Calculated properties

At the r2SCAN+rVV10 level, the reaction Mg-O + H2O → Mg-OH + H-O of one molecule with one Mg-O bond in amorphous CaMgSi₂O₆ network (at one 1.91 Å bond picked as typical, with the attacked Mg bonded to 4 O, and the leaving O to 1 Si, 1 Mg and 1 Ca at angles of 98° and 142° to the bond, in the product) (remark: a learned potential made the glass; other bonds change too; the attacked bond doesn't fully break) shows a Mg–O distance for the scissile bond (attacked to departing atom) of 2.15 Å, a distance between the attacked Mg and the O of the molecule of 1.96 Å, an O(molecule)–H(transferred) distance of 3.09 Å and an interatomic distance between the departing O and the migrating H of 1.00 Å. At the r2SCAN+rVV10 level, the reaction Mg-O + H2O → Mg-OH + H-O of one molecule with one Mg-O bond in amorphous MgSiO3 (at one 1.97 Å bond picked for a low transition state and for a low product, with the attacked Mg bonded to 4 O, and the leaving O to 1 Si and 2 Mg at angles of 91° and 141° to the bond, with the molecule beside it, before it reacts) (remark: a learned potential made the glass; other bonds change too) shows a Mg–O distance for the scissile bond (attacked to departing atom) of 1.94 Å, a distance between the attacked Mg and the O of the molecule of 2.10 Å, an O(molecule)–H(transferred) distance of 0.98 Å and an interatomic distance between the departing O and the migrating H of 2.59 Å.